Calculated properties

Task: estimate the G0W0@ωB97X-D3(BJ)//ωB97X-D3(BJ) result for gaseous LaCl3(PMe3) (name: trichloro(trimethylphosphine)lanthanum) (remark: not checked against measurements).
Answer: electron binding energy of occupied level 13, numbered downward from the highest with degenerate levels taken together 23.2 eV, electron binding energy of occupied level 14, numbered downward from the highest with degenerate levels taken together 24.9 eV, electron binding energy of occupied level 15, numbered downward from the highest with degenerate levels taken together 26.1 eV and electron binding energy of occupied level 16, numbered downward from the highest with degenerate levels taken together 26.5 eV

Q: What does HSE06-D3(BJ)//r²SCAN+rVV10 give for the ligand transfer F* + TiBr4 → Br* + TiFBr3, which hands Br to a top Ga atom (originally bonded to 3 F and 2 O) on fluorinated β-Ga2O3(010), with 11.6 F per nm² (1.37 nm² cell) (remark: r2SCAN+rVV10 missed its lab check on barriers; a higher saddle may lie on the way; the surface is metastable, as it has a lower form)?
A: The ΔE‡ relative to the adsorbed state is 0.45 eV, the transition-state energy vs. reactants at infinite separation is -1.17 eV and the reverse activation barrier relative to the adsorbed products is 0.31 eV.

Task: estimate the r2SCAN result for an O atom (bonded to 3 In at 2.07 to 2.15 Å) in amorphous oxide of In and Zn in the atomic ratio 5:1 (non-defective cell, melt-quench realization 6) (remark: such values missed their lab check; a learned potential made the glass).
Answer: ¹⁷O quadrupole coupling C_Q (eQV_zz/h) 4.10 MHz and quadrupole asymmetry parameter η 0.84

Task: estimate the r2SCAN result for Si on Ge's site next to Si on Ge's site in α-quartz GeO2 (space group P3121) (charge 0, C1 symmetry, atom: the other of the defect's two Si, with 4 O as neighbours).
Answer: highest single-atom vibrational wavenumber with all other atoms frozen 692 cm^-1, single-atom vibrational frequency along the axis of intermediate stiffness with all other atoms frozen 656 cm^-1 and lowest principal Einstein frequency of the atom with the rest of the lattice held fixed 644 cm^-1

Task: estimate the BEEF-vdW + harmonic transition-state theory on rescaled rev-vdW-DF2 geometries and vibrations result for inward migration of F at the PtSi(011) surface with Si termination (b < a < c setting, F coverage 1.3 nm⁻², lowest-energy site ≤ 2.37 Å deep → lowest-energy site 2.37–4.73 Å deep) (remark: not checked against measurements).
Answer: base-10 logarithm of the rate constant in s⁻¹ at 200 °C -6.7, base-10 logarithm of the rate constant in s⁻¹ at 300 °C -3.3 and base-10 logarithm of the rate constant in s⁻¹ at 400 °C -0.9

Task: estimate the r²SCAN+rVV10 result for the etch step (*O)3SiCl + HF(g) + NH3(g) → (*O)2SiClF + *OH + NH3(g) (HF breaking the Si-O back bond, with NH3 as the proton's relay) on α-cristobalite SiO2(101) with 4.9 Cl per nm² (1.63 nm² cell).
Answer: ZPE correction to Ea (adsorbed state → TS) -0.03 eV, change in zero-point energy from the separated reactants to the transition state 0.13 eV, ZPE correction to the coadsorption energy of both molecules before reaction 0.16 eV and zero-point correction ΔE_ZPE to the energy of reaction from isolated reactants to isolated products 0.11 eV

Q: What does r²SCAN+rVV10//rev-vdW-DF2 give for the reaction MoHCp(CO)3* → MoH(cyclo[CCHCHCHCH])(CO)3* + H* on Mo(110) precovered with 11.4 H per nm² (surface cell area 1.75 nm²) (remark: the same calculation in rev-vdW-DF2 missed its lab check on clean surfaces' barriers; it may split as it lands; the barrier may be far too high, as the path may not begin at the reactant's lowest pose)?
A: The transition-state energy relative to the adsorbed reactant is 2.00 eV.

Task: estimate the rev-vdW-DF2 result for an ordered monolayer of the phosphonic acid C6H2F5O3P (R-PO(OH)2 → RPO3H* + H*, R = pentafluorophenyl, H* on a surface anion) on bare monoclinic ZrO2(-111) (2.25 molecules per nm², 1 per cell) (remark: this kind of calculation missed its lab check; protons moved, so the layer isn't quite the equation's product).
Answer: film thickness from the topmost atom of the uncoated substrate to the topmost atom of the monolayer, ignoring hydrogen 7.3 Å